Computed values

When Ta single atom on a free-standing 1H-WSe2 monolayer with a single O-for-Se substitution in the top Se layer (adsorbed from above) is calculated with r²SCAN+rVV10 (remark: this method missed its lab check), the height above the sheet's mid-plane is 2.04 Å.